Computed values

crystal	method	remark	result
Pmmn CrSBr(001) grown on Fd3̄m Si(100)	r2SCAN+rVV10	-	interfacial work of separation 0.267 J/m^2; minimum distance across the interface d_min 3.27 angstrom; interface dipole potential step ΔV 0.807 eV
Pbcn V₂C(110) grown on Fm3̄m Cu(100), lattice match 3	r2SCAN+rVV10	-	interfacial work of separation 3.79 J/m^2; minimum distance across the interface d_min 2.33 angstrom; ΔΦ (V₂C relative to Cu) -0.699 eV
Pnma YCuS₂(100) grown on P4₂/mnm MgH₂(110)	r2SCAN+rVV10	-	interfacial work of separation 1.03 J/m^2; minimum distance across the interface d_min 2.29 angstrom; interface dipole potential step ΔV 0.373 eV
R-3m Bi(01-12) on P21/c Mg3P2O8(011)	r2SCAN+rVV10	this method failed a lab check: work of separation	interfacial work of separation 0.216 J/m^2